Calculated properties

At the HSE06+D3 level, SiF4 (C2/c, #15) (biaxially strained by -1% in the (001) plane) shows a CBM effective mass of 0.64 m₀. At the r2SCAN level, ilmenite-type ZnGeO3 (R-3) (+0.75% shear strain between [0001] and [1-100]) shows a CBM effective mass of 0.25 m₀. According to PBEsol, Cs2AgBiBr6 (Fm-3m, #225) (biaxially strained by -1.2% in the (001) plane) has a CBM effective mass of 0.28 m₀. According to mTASK, SrPb2SnTe3S (Pm) has a CBM effective mass of 0.32 m₀. At the HSE12 level, C12H10Cl2HgN2O4 (P-1, #2) shows a CBM effective mass of 5.02 m₀. According to HSE06, Li2O (Pnma, #62) (biaxially strained by +3% in the (100) plane) has a CBM effective mass of 0.74 m₀. According to r2SCAN+D3(BJ), N (P63/mmc, #194) (biaxially strained by -1% in the (0001) plane) has a CBM effective mass of 1.59 m₀. At the r2SCAN level, α-cristobalite GeO2 (P41212) shows a CBM effective mass of 0.44 m₀. According to AM05, B5AlN4P2 (R3) (-1% biaxial strain in the (0001) plane) has a CBM effective mass of 0.69 m₀. According to TASK, B5NPAs3 (Imm2, #44) has a CBM effective mass of 0.30 m₀. According to r2SCAN, Sc2Ga4AlInO12 (C2, #5) (-2% axial strain in the [100] direction) has a CBM effective mass of 0.36 m₀. At the rev-vdW-DF2 level, BiNS2F6 (Cmmm, #65) shows a CBM effective mass of 1.69 m₀. According to rev-vdW-DF2, Al6Se5S (P3m1) has a CBM effective mass of 0.47 m₀. At the PBEsol+D3(BJ) level, Ca2CdO3 (P-3m1, #164) (cell parameters taken from Ca2MgO3) shows a CBM effective mass of 0.41 m₀. At the PBEsol level, Pb3BeSSe3 (Cm, #8) shows a CBM effective mass of 0.40 m₀. According to PBEsol, Cd3Mg3S2Se4 (P3m1, #156) (-2% axial strain in the [11-20] direction) has a CBM effective mass of 0.15 m₀. According to HSE06, InTaO4 (Cmcm) (-2.4% biaxial strain in the (001) plane, other dimensions held) has a CBM effective mass of 0.55 m₀. At the TASK level, LiC2N3 (Cmcm, #63) (remark: doubtful) shows a CBM effective mass of 1.39 m₀. At the r2SCAN level, SrHfSe3 (Amm2, #38) shows a CBM effective mass of 0.45 m₀. According to mBJ, theta-Al2O3 (+2.4% axial strain in the [100] direction) has a CBM effective mass of 0.43 m₀. At the PBEsol level, MgHgS2 (P3m1, #156) shows a CBM effective mass of 0.11 m₀. According to SCAN, CsIF2 (R-3m) has a CBM effective mass of 0.91 m₀. According to r2SCAN, TaNO (C2/m) (+1.5% shear strain between [100] and [010]) (remark: doubtful) has a CBM effective mass of 1.19 m₀. At the HSE06 level, CaF2 (Fm-3m) (+1% uniaxial strain along [111], other dimensions held) shows a CBM effective mass of 0.55 m₀. In the lab, unstrained ZnSe (phase not stated) shows an electron mass of 0.17 m_e (300 K, zincblende and wurtzite not distinguished). According to HSE06, ZnSe (P42/mnm, #136) (+1.5% biaxial strain in (100), no Poisson relaxation) has a CBM effective mass of 0.14 m₀. According to MS1, Ca5B3O9F (Cm, #8) (+6.75% shear deformation between [100] and [010]) has a CBM effective mass of 0.57 m₀. According to revTPSS, LuAl2GaN4 (Cmmm, #65) has a CBM effective mass of 0.36 m₀. At the r2SCAN level, CaC4O4 (I41/amd, #141) (+0.8% axial strain in the [100] direction) shows a CBM effective mass of 2.10 m₀. According to r2SCAN+D3(BJ), SiH2Br2 (C2/c, #15) (at 2 GPa) (remark: doubtful) has a CBM effective mass of 0.54 m₀. According to r2SCAN, InGaS3 (P63/mmc, #194) has a CBM effective mass of 0.07 m₀. At the HSE06 level, wurtzite AlN (P63mc, #186) (+4.5% shear deformation between [1-100] and [11-20]) shows a CBM effective mass of 0.30 m₀. According to SG4, Li2Al2SeS3 (P1, #1) (ordered, space group P1, 58% unlike pairs) has a CBM effective mass of 0.30 m₀.